DFT results

Calculations on CoPtPdNi [Pmmm] with vdW-DF2 (remark: doubtful: it includes the strain energy of another functional's geometry) yield a formation energy of 0.16 eV per atom. Calculations on Hf$_{5}$Ti$_{5}$Nb$_{2}$ [Pm] ((1,1) superlattice) with MS2 (remark: doubtful: it includes the strain energy of another functional's geometry) yield a formation energy of 0.08 eV per atom. Calculations on Zn₄TeSeS₂ [Pm] (superlattice with 2/2 periodicity) with DFT-PBEsol yield a formation energy of -0.63 eV per atom. Calculations on Pb$_{4}$C$_{2}$SiGe [Pm] ((2,2) superlattice) with DFT-PBEsol yield a formation energy of 1.04 eV per atom.